First-principles data

crystal & symmetry & method & remark & result \\
\hline
ordered In0.75Ga0.25Te & I422, No. 97 & GGA-PBE & - & maximum zone-centre phonon frequency ω_max of the modelled cell 178.1 cm⁻¹ \\
Pb2SnSTe2 & Cm, No. 8 & PET-OMat-S (machine-learned potential) & - & maximum zone-centre phonon frequency ω_max of the modelled cell 181.0 cm⁻¹ \\
cubic CdSe & F-43m, No. 216 & PBE+D3(BJ) & - & maximum zone-centre phonon frequency ω_max of the modelled cell 184.8 cm⁻¹ \\
chalcopyrite CuAlSe2 & I-42d & LDA & - & maximum zone-centre phonon frequency ω_max of the modelled cell 366.6 cm⁻¹ \\
ordered Cs0.5Rb0.5MgBr1.5I1.5 & P-6m2, No. 187 & PET-OMat-S (machine-learned potential) & - & maximum zone-centre phonon frequency ω_max of the modelled cell 286.2 cm⁻¹ \\
AlIn2Ga3As6 & Cm & GGA-PBEsol & - & maximum zone-centre phonon frequency ω_max of the modelled cell 353.9 cm⁻¹; ΔE_mix vs. R3m InGaAs2 and R3m AlGaAs2 -1.766 meV per atom \\
ZrNb2Mo3C6 & P2/m, No. 10 & MACE-MPA-0 (machine-learned potential) & - & maximum zone-centre phonon frequency ω_max of the modelled cell 649.3 cm⁻¹ \\
CuAu-ordered GaSb0.5As0.5 & P-4m2, No. 115 & r2SCAN+D4 & - & maximum zone-centre phonon frequency ω_max of the modelled cell 248.7 cm⁻¹ \\
ordered In0.75Ga0.25Sb0.5P0.5 & Cmm2, No. 35 & GGA-PBEsol & - & maximum zone-centre phonon frequency ω_max of the modelled cell 294.7 cm⁻¹; ΔE_mix vs. P-43m In3GaP4 and P-43m In3GaSb4 53.23 meV per atom \\
SnO2 & P63/mmc, No. 194 & GGA-PBEsol & - & maximum zone-centre phonon frequency ω_max of the modelled cell 945.3 cm⁻¹ \\
AlGa2B3N3As3 & P-62m, No. 189 & MACE-MPA-0+D3(BJ) (machine-learned potential) & - & maximum zone-centre phonon frequency ω_max of the modelled cell 776.4 cm⁻¹ \\
ordered Sc0.25Al0.75N & Pm-3m, No. 221 & GGA-PBEsol & - & maximum zone-centre phonon frequency ω_max of the modelled cell 704.6 cm⁻¹; ΔE_mix vs. Fm-3m ScN and Fm-3m AlN 165.7 meV per atom \\
BaBiO2Cl & Cmcm & GGA-PBEsol & - & maximum zone-centre phonon frequency ω_max of the modelled cell 547.9 cm⁻¹ \\
CuAu-ordered AlGaAs2 & P-4m2 & SCAN & - & maximum zone-centre phonon frequency ω_max of the modelled cell 374.4 cm⁻¹; ΔE_mix vs. F-43m GaAs and F-43m AlAs 3.414 meV per atom \\
Al2AsP & P21/m & LDA & - & maximum zone-centre phonon frequency ω_max of the modelled cell 427.5 cm⁻¹; ΔE_mix vs. R-3m AlP and R-3m AlAs 12.02 meV per atom \\
ordered Ta0.5Nb0.5VO5 & Pm, No. 6 & MACE-MPA-0 (machine-learned potential) & doubtful: it relaxed to a cell whose proportions differ from the given one's by over 8% & maximum zone-centre phonon frequency ω_max of the modelled cell 921.4 cm⁻¹ \\
WNbV2O8 & Pmmm & MACE-MPA-0 (machine-learned potential) & doubtful: it relaxed to a cell whose proportions differ from the given one's by over 8% & maximum zone-centre phonon frequency ω_max of the modelled cell 651.3 cm⁻¹; ΔE_mix vs. Pmmm WV3O8 and Pmmm WNb3O8 -39.47 meV per atom \\
BaPbTi2O6 & I4mm, No. 107 & GGA-PBE & doubtful: it relaxed to a cell whose proportions differ from the given one's by over 8% & maximum zone-centre phonon frequency ω_max of the modelled cell 786.2 cm⁻¹ \\
ordered SrHf0.5Zr0.5O3 & P4/mbm, No. 127 & GGA-PBEsol & - & maximum zone-centre phonon frequency ω_max of the modelled cell 814.6 cm⁻¹ \\
In4AsP2Sb & P-42m & GFN1-xTB (tight binding) & - & maximum zone-centre phonon frequency ω_max of the modelled cell 321.8 cm⁻¹; ΔE_mix vs. P-43m In4P3Sb and P-43m In4As3Sb -10.25 meV per atom \\
Ta3Nb2Si3C2 & Imm2 & PET-MAD-S 1.6 (machine-learned potential) & - & maximum zone-centre phonon frequency ω_max of the modelled cell 653.8 cm⁻¹ \\
BaSrH3NO6 & P-6, No. 174 & GGA-PBEsol & - & maximum zone-centre phonon frequency ω_max of the modelled cell 3673 cm⁻¹ \\
ordered Al0.25Ga0.75P & P-43m, No. 215 & GFN1-xTB (tight binding) & - & maximum zone-centre phonon frequency ω_max of the modelled cell 361.1 cm⁻¹; ΔE_mix vs. F-43m AlP and F-43m GaP -34.48 meV per atom \\
Ta2Ti2P3N & I4/mmm, No. 139 & SevenNet-0 (machine-learned potential) & - & maximum zone-centre phonon frequency ω_max of the modelled cell 395.3 cm⁻¹ \\